Computed values

Crystal; Symmetry; System; Theory; Result
4H-SiC; P63mc; B on Si's site next to Ge on Si's site, 4H polytype, charge 0, spin 1/2, on the hexagonal site of Si and the hexagonal site of Si, about C1 symmetry, nucleus: C with 3 Si at 1.86 Å, with the most spin; DD-PBE0 on HSE06 geometries; "isotropic HFCC for ¹³C 72.7 MHz; anisotropic ¹³C HFC A_aniso (A∥ = A_iso + 2A_aniso) 49.8 MHz; net spin within the atom's Voronoi cell 0.550 electrons"
C; Fd-3m; Hf on C's site, charge -1, spin 1/2, about D2d symmetry, nucleus: C with 4 C at 1.49 to 1.57 Å, 2.6 Å from the atom with the most spin, mean of 8 alike; HSE; "isotropic HFCC for ¹³C 60.1 MHz; anisotropic ¹³C HFC A_aniso (A∥ = A_iso + 2A_aniso) 0.91 MHz; net spin within the atom's Voronoi cell 0.017 electrons; local s-channel spin population (PAW-sphere projection) 0.007 electrons; l = 1 component of the spin population in the atom's PAW sphere 0.004 electrons"